We ran r2SCAN+rVV10 on stannite Ag2CdGeSe4 and found that its calculated E_gap is 0.28 eV.

We ran r2SCAN on NpCo2Al (Fm-3m) and found that its bulk modulus K is 127 GPa.

We ran r2SCAN on orthorhombic strontium calcium manganese antimonide (SrCaMnSb2) (Pna21) and found that its heat of formation is -0.97 eV atom⁻¹.

When orthorhombic cesium copper cadmium selenide (Cs4Cu2Cd5Se8) (I222) is calculated with HSE06, the calculated E_gap is 1.78 eV.

We ran r2SCAN on monoclinic sodium nickel cobalt oxide (Na3NiCo2O6) (C2/m) (remark: the magnetic order is undecided) and found that its total magnetic moment per atom is 0.00 μB/atom.

When U3SnO (Pm-3m) is calculated with PBE, the total magnetic moment per atom is 1.08 μB/atom.

When orthorhombic lutetium yttrium aluminum oxide (LuYAl2O6) (Pmn21) is calculated with PBE, the crystallographic density D_x is 6.65 g/cm³, the energy relative to competing phases is 28 meV/atom and the cohesive energy per atom is 6.67 eV atom⁻¹.

We ran PBE on cubic titanium thallium nitride (Ti3TlN) (Pm-3m) and found that its total magnetic moment per atom is 0.00 μB/atom.

We ran PBE on ZrC6 (Im-3m) and found that its heat of formation is 1.47 eV atom⁻¹.

We ran r2SCAN+U+rVV10 on monoclinic radium chromium tungsten oxide (Ra2CrWO6) (C2/m) and found that its crystallographic density D_x is 9.26 g/cm³.

When trigonal radium actinium oxide (Ra3Ac2O6) (P-3m1) is calculated with r2SCAN, the total magnetic moment per atom is 0.00 μB/atom.

When triclinic ordered Se2I0.5Br0.5 (P1) is calculated with HSE06, the calculated E_gap is 1.38 eV.